First-principles data

| formula | system | functional | remark | d_min(Sn_ads-Cu_surf) [Å] | d_min(N_ads-Cu_surf) [Å] | largest change in Sn–N bond distance upon adsorption [Å] | largest change in Sn–C bond distance upon adsorption [Å] | largest change in C–N bond distance upon adsorption [Å] |
|---|---|---|---|---|---|---|---|---|
| SnMe(NMe2)3 adsorbed on bare Cu(111) | coverage 0.67 × 10¹⁴ cm⁻², molecular state | r²SCAN+rVV10 | at best metastable, as a reacted form is lower in r2SCAN+rVV10 | 2.50 | 2.06 | 0.288 | 0.036 | 0.018 |